Simulation summary

Compound, Space group, Theory, Result
orthorhombic MgRh6Zn5, #71, r²SCAN, ρλ product along the least favorable axis 8.71 ×10⁻¹⁶ Ω m²
tetragonal Rh5TiY4, #123, r²SCAN, hyperbolic spectral bandwidth Δ(ħω) 0.00 eV; absorptive part ε2 of the interband dielectric function averaged from 800 to 2500 nm 43
YSc2Ru, Immm, r²SCAN, calculated electronic band gap 0.00 eV
Ta14NbV, Cmmm, r²SCAN, volume per atom 17.8 Å³/atom
orthorhombic Ag5Sc6, #71, r²SCAN, ε2 at 0.5 eV excluding the intraband (Drude) term 117; ε2 at 0.75 eV excluding the intraband (Drude) term 46; ε2 at 1 eV excluding the intraband (Drude) term 23; ε2 at 1.25 eV excluding the intraband (Drude) term 13; ε2 at 1.5 eV excluding the intraband (Drude) term 10; ε2 at 2 eV excluding the intraband (Drude) term 7.8
orthorhombic Mn2O13P4, #20, r²SCAN+U, calculated minimum vertical gap between the valence and conduction bands 1.78 eV
cubic Cs4O12SrU3, #229, r²SCAN, mean Bader charge on cesium atoms 0.84 e; mean Bader charge on strontium atoms 1.67 e; mean Bader charge on uranium atoms 2.97 e; mean Bader charge on oxygen atoms -1.16 e
monoclinic Br2Cl6OsTl3, #12, r²SCAN+rVV10, formation enthalpy -0.84 eV per atom